Formula	System	Method	Remark	Result
SiCl* on Co/Si-terminated CoSi2(110)	-	r2SCAN+rVV10//rev-vdW-DF2	the same calculation in rev-vdW-DF2 missed its lab check	formation energy (gas-phase references: SiH4, HCl, H2) -1.98 eV
amorphous In-Ga-Zn oxide (In:Ga:Zn = 1:3:2)	O atom (bonded to 1 In and 3 Zn; 3.10 Å from the defect) at an O vacancy holding one H (charge +1; as H on metal; the missing O was bonded to 2 Ga and 1 Zn; nearest metals Ga at 1.9 Å, Zn at 1.9 Å, Ga at 2.4 Å, Ga at 3.7 Å and Zn at 3.9 Å)	HSE06 on r2SCAN geometries	such values missed their lab check; a learned potential made the glass	oxygen-17 quadrupolar coupling C_Q -2.81 MHz
gas-phase dissociative ionization e⁻ + BCl2(NMe2) → BCl(NMe2) + Cl⁺ + 2 e⁻	-	B2GP-PLYP-D3(BJ)//ωB97X-D3(BJ)	not checked against measurements	reaction threshold energy from thermochemistry at 0 K 17.96 eV
zinc blende boron monophosphide	magnesium-for-boron substitution (MgB), 1×10²⁰ cm⁻³ of defects in the -1 charge state, neglecting phonon-carrier scattering	r2SCAN + T-matrix and Boltzmann transport	this method missed its lab check on dopants that give free carriers	lattice thermal conductivity (LTC) at T = 200 K 271 W/mK; lattice thermal conductivity (LTC) at T = 400 K 126 W/mK; lattice thermal conductivity (LTC) at T = 600 K 89.8 W/mK
gas-phase dissociative ionization e⁻ + Co(OMe)2 → Co(OMe) + OCH3⁺ (rearranged) + 2 e⁻	-	B2GP-PLYP-D3(BJ)//ωB97X-D3(BJ)	not checked against measurements; a ground state's spin is unsure	reaction threshold energy from thermochemistry at 0 K 11.24 eV
rhombohedral yttrium oxide fluoride	nitrogen-for-fluorine substitution (NF)	HSE	a further charge may be stable; the carriers may be the host's own; a charge may not be stable	maximum stable charge state 4 e
an adlayer of atomic F on N-terminated ε-TaN(10-11)	1.12 nm² cell	rev-vdW-DF2	-	work function at a coverage of 10.7 per nm² 5.86 eV; layer-averaged Bader charge of the adsorbates at a surface density of 10.7 nm⁻² -0.69 e; work function at a coverage of 12.5 per nm² 6.18 eV; layer-averaged Bader charge of the adsorbates at a surface density of 12.5 nm⁻² -0.68 e
NMe3 adsorbed on bare NiSi(010), in the setting Pnma, whose b is the shortest axis	molecular adsorption, coverage 0.89 nm⁻²	vdW-DF2	not checked against measurements; the thin slab distorts	ΔE_ads (negative means binding) -0.94 eV